Q: What does PET-MAD-S 1.6 (machine-learned potential) give for Au3VTe4 in P-43m?
A: The formation energy is -0.20 eV atom⁻¹.

Task: estimate the mBEEF result for ZrMo3N2 in Amm2.
Answer: formation energy -0.48 eV atom⁻¹

Task: estimate the rVV10 result for Hf3SSe5 in P31m.
Answer: formation energy -1.35 eV atom⁻¹

Task: estimate the MACE-MPA-0 (machine-learned potential) result for Ta2Zr2Ru in I4/mmm.
Answer: formation energy -0.13 eV atom⁻¹

Q: What does r2SCAN give for Cs2Ag2SiC3 in Pmm2?
A: The formation energy is 0.46 eV atom⁻¹.

Q: What does AM05 give for Zr3Pd5AuAl3 in Imm2 (remark: doubtful: it includes the strain energy of another functional's geometry)?
A: The formation energy is -0.77 eV atom⁻¹.

Q: What does r2SCAN give for RbLi2Sb in R3m?
A: The formation energy is -0.67 eV atom⁻¹.

Q: What does PET-OMAD-S (machine-learned potential) give for Ga3AlP4 in P3m1?
A: The formation energy is -0.44 eV atom⁻¹.

Task: estimate the r2SCAN result for BePbN2 in I-42d.
Answer: formation energy 0.03 eV atom⁻¹

Task: estimate the PET-OMAD-S (machine-learned potential) result for In3AlSbN3 in Pmm2.
Answer: formation energy -0.01 eV atom⁻¹

Q: What does PET-MAD-S 1.6 (machine-learned potential) give for Ba3Sr in P4/mmm?
A: The formation energy is 0.00 eV atom⁻¹.

Q: What does r2SCAN+SOC give for AgAuS2 in C2/m?
A: The formation energy is -0.15 eV atom⁻¹.

Q: What does HSE06 give for ScInN2 in Cm?
A: The formation energy is -0.87 eV atom⁻¹.

Task: estimate the LDA result for HfSe2 in Pbca (remark: doubtful: it includes the strain energy of another functional's geometry).
Answer: formation energy -1.23 eV atom⁻¹

Q: What does PBEsol give for Y6AlGaN2 in Fm-3m?
A: The formation energy is -1.05 eV atom⁻¹.

Task: estimate the r2SCAN result for Sr2AlBiO6 in I4/m.
Answer: formation energy -2.49 eV atom⁻¹

Task: estimate the WC result for inverse Heusler Ti2CoGa (remark: doubtful: it includes the strain energy of another functional's geometry).
Answer: formation energy -0.29 eV atom⁻¹

Q: What does r2SCAN give for KLi2P in R3m?
A: The formation energy is -0.65 eV atom⁻¹.

Q: What does r2SCAN give for Cd2GeSiAs4 in I-4?
A: The formation energy is -0.18 eV atom⁻¹.

Task: estimate the HSE06 result for NaLi2VS2Se2 in Cmm2 (remark: doubtful: it includes the strain energy of another functional's geometry).
Answer: formation energy -1.13 eV atom⁻¹

Q: What does PBEsol give for HfMnCoRh in F-43m?
A: The formation energy is -0.35 eV atom⁻¹.

Q: What does MACE-MPA-0 (machine-learned potential) give for Ta5Pd in Cmmm?
A: The formation energy is -0.09 eV atom⁻¹.

Q: What does HSE06 give for LaRu2Ga2 in I4/mmm?
A: The formation energy is -0.55 eV atom⁻¹.

Task: estimate the LDA result for Hf2Nb3V3S12 in P1 (remark: doubtful: it includes the strain energy of another functional's geometry).
Answer: formation energy -1.17 eV atom⁻¹

Q: What does PBEsol give for AlCoIrNi in Pmmm?
A: The formation energy is -0.33 eV atom⁻¹.

Task: estimate the PET-MAD-S 1.6 (machine-learned potential) result for TlHgInCl6 in P312.
Answer: formation energy -1.16 eV atom⁻¹

Q: What does PBEsol give for AgGa3 in P4/mmm?
A: The formation energy is 0.01 eV atom⁻¹.

Task: estimate the r2SCAN+rVV10 result for Ti3VNiZn in Imm2.
Answer: formation energy -0.16 eV atom⁻¹

Q: What does LAK give for RuRh4Al5 in P4/m (remark: doubtful: it includes the strain energy of another functional's geometry)?
A: The formation energy is -1.10 eV atom⁻¹.

Task: estimate the optB88-vdW result for Nb2W3Ta4 in P-3m1 (remark: doubtful: it includes the strain energy of another functional's geometry).
Answer: formation energy -0.06 eV atom⁻¹

Task: estimate the LDA result for TiNiCu2 in P4/nmm.
Answer: formation energy -0.20 eV atom⁻¹

Q: What does LDA give for Co4P4Se3S in R3 (remark: doubtful: it includes the strain energy of another functional's geometry)?
A: The formation energy is -0.57 eV atom⁻¹.